With optB88-vdW+U, we obtain for Cd1 I4 Pb1 (P3m1, trigonal) a hole mass (harmonic mean over directions) of 0.973 m_e.
With PBEsol, we obtain for Br2 Cl3 K5 (R-3m, rhombohedral) (applied [0001]–[11-20] shear of +1.2%) a hole mass (harmonic mean over directions) of 2.314 m_e, an energy relative to the unstrained cell of 0.193 meV/atom and a shear stress of 0.163 GPa.
With PBE, we obtain for Ca1 H1 Mg1 N1 (I4_1md, tetragonal) (remark: doubtful) a hole mass (harmonic mean over directions) of 1.257 m_e.
With PBE, we obtain for Al1 Ga1 P1 Sb1 (R3m, rhombohedral) a hole mass (harmonic mean over directions) of 0.136 m_e, a shear modulus (Hill average) of 36.57 GPa, a Young's modulus (Hill average) of 91.23 GPa, an elastic constant C11 of 116.2 GPa and an elastic constant C12 of 35.73 GPa.
With LDA, we obtain for CdMg5Te6 (C2) (+2% uniaxial strain along [010]) a hole mass (harmonic mean over directions) of 0.421 m_e, an energy relative to the unstrained cell of 1.973 meV/atom and a uniaxial stress, positive in tension of 1.212 GPa.
With PBEsol, we obtain for Cd2 Mg1 Te4 Zn1 (Cm, monoclinic) a hole mass (harmonic mean over directions) of 0.227 m_e.
With PBE, we obtain for Al1 N4 Sc2 Y1 (C2/m, monoclinic) a hole mass (harmonic mean over directions) of 0.400 m_e.
With PBEsol, we obtain for Ba1 K2 S2 (P-3m1, trigonal) (under uniaxial strain of +1% in the [11-20] direction) (remark: doubtful) a hole mass (harmonic mean over directions) of 2.451 m_e.